amorphous organosilicate dielectric (SiCOH) with a CH2 bridge fraction of 0.25 (model composition Si32C16O48H32), one Ne atom by transition-state theory on rev-vdW-DF2 on r2SCAN+rVV10 geometries (remark: not checked against measurements; the glass is a bond-switching model; uncertain by an order of magnitude or more; a real film may be far more permeable) → log₁₀[P/(mol m⁻¹ s⁻¹ Pa⁻¹)] for the dilute gas at 25 °C, 5-cell median -19.2, log₁₀[P/(mol m⁻¹ s⁻¹ Pa⁻¹)] for the dilute gas at 200 °C, 5-cell median -17.0, log₁₀[P/(mol m⁻¹ s⁻¹ Pa⁻¹)] for the dilute gas at 400 °C, 5-cell median -15.8
Re(0001) whose terrace holds 1.0 Cl atoms per nm², etch step *ReCl + *Cl → ReCl2(g) (the Re is an adatom, and takes Cl from the terrace), 1.05 nm² cell by RPBE//r2SCAN+rVV10 (remark: not checked against measurements; a higher saddle may lie on the way; the open-shell product is less sure) → overall activation barrier including product desorption (maximum energy increase from any state to a subsequent one) 4.79 eV
amorphous In-Zn oxide (In:Zn = 2:1), Zn atom (bonded to 4 O; 3.75 Å from the defect) at an O vacancy holding one H (charge +1; as H on metal; the missing O was bonded to 3 In; nearest metals In at 1.8 Å, In at 2.1 Å, In at 3.5 Å, In at 3.6 Å and In at 3.6 Å) by DFT-r2SCAN (remark: such values missed their lab check; a learned potential made the glass; includes a lasting rearrangement of the glass) → ⁶⁷Zn quadrupole coupling C_Q (eQV_zz/h) 18.6 MHz, electric-field-gradient (EFG) asymmetry η 0.78
one Al atom on free-standing monolayer 1H-MoS2 with a 21.8° tilt boundary of pentagons and heptagons, with Mo-Mo bonds by r2SCAN+rVV10 (remark: not checked against measurements; the top is a crossing of two electronic states; a trap on the path costs more to leave; assumes that the spin changes freely; leaving the opening costs more) → through-plane migration barrier across the sheet from the landing site 0.01 eV
wurtzite Al0.67Sc0.33N co-doped with Mg on 4.17% of cation sites and O on 4.17% of anion sites, stress-free, one quasi-random Al30Sc16Mg2N46O2 cell by DFT-HSE06 → c-axis longitudinal acoustic velocity with piezoelectric stiffening 8.64 km s⁻¹
ion-pair production in the gas phase (e + SiClBrI → SiBrI⁺ + Cl⁻ + e) by B2GP-PLYP-D3(BJ)//ωB97X-D3(BJ) (remark: not checked against measurements) → thermodynamic energy threshold E_thr at 0 K 8.24 eV
gas-phase reaction W(CO)5(NH3) → W(CO)5 + NH3 by a collision-limit estimate on ωB97M-V//PBE0-D3(BJ) (remark: not checked against measurements) → log10 k_∞ (s⁻¹), upper bound, 200 °C 2.7, log10 k_∞ (s⁻¹), upper bound, 300 °C 5.3, log10 k_∞ (s⁻¹), upper bound, 400 °C 7.1
CHF3 adsorbed on bare Si(100), with buckled dimers (p(2×2)), coverage 0.85 per nm², intact by HSE06-D3//r2SCAN+rVV10 (remark: the same calculation in r2SCAN+rVV10 missed its lab check) → adsorption energy (negative if bound) -0.24 eV
interstitial H in amorphous InGaZnO4, mean over samples by DD-PBE0 (remark: a learned potential made the glass; not checked against measurements; some of its traps are shallow in r2SCAN, and may ionise in a larger cell) → E_C − ε(+1/-1) with each charge state at its lowest-energy site -0.17 eV
methylated amorphous SiO2 with 2.8 × 10¹⁴ Si-CH3/cm² and 1.4 × 10¹⁴ OH/cm² (SiOCH model), reaction [C5H9O2]* + Ru(EtCp)2 → EtCp* + [C5H9O2]Ru(EtCp) (Ru(EtCp)2 = bis(ethylcyclopentadienyl)ruthenium) at a full inhibitor layer of pivalic acid (bound by tBuCOOH + OH* → C5H9O2* + H2O; 0.7 per nm²), 1.45 nm² cell, gas at 10 Pa by transition-state theory on HSE06-D3(BJ)//r2SCAN+rVV10 (remark: not checked against measurements; a higher saddle may lie on the way; from a constrained structure, not a true saddle; one patch of a glass that a learned potential made; the slab may have a lower form; with estimated vibrations) → log₁₀ of the net reaction rate per surface site (s⁻¹) at 150 °C, side reactions ignored -46.0, log₁₀ of the net reaction rate per surface site (s⁻¹) at 250 °C, side reactions ignored -37.5, log₁₀ of the net reaction rate per surface site (s⁻¹) at 350 °C, side reactions ignored -31.6
2H-WSe2 (P63/mmc), F on Se's site by DD-RSH-CAM (remark: this method missed its lab check) → (+/0) defect level above the top of the valence band 0.72 eV, (+/0) defect level below the bottom of the conduction band 0.79 eV, (0/-) defect level above the top of the valence band 1.38 eV, (0/-) defect level below the bottom of the conduction band 0.13 eV
W (110), bare, reaction TaCl5 → TaCl4* + Cl* at a full inhibitor layer of butanethiol (bound by BuSH → C4H9* + S* + ½ H2; 2.7 per nm²), 1.48 nm² cell, gas at 10 Pa by transition-state theory on optB88-vdW//r2SCAN+rVV10 (remark: not checked against measurements; from a constrained structure, not a true saddle; the inhibitors move aside, over an unknown barrier; the top may be a constrained point on the way into the layer; with estimated vibrations) → log10 of the forward rate constant from the adsorbed state (s⁻¹) at 400 °C 8.4